Compound & Symmetry & Method & Superconducting temperature by anisotropic Eliashberg theory in r2SCAN [K] \\
\hline
tetragonal HfCuSi2 & P4/nmm, #129 & anisotropic Eliashberg theory in r2SCAN & 0.3 \\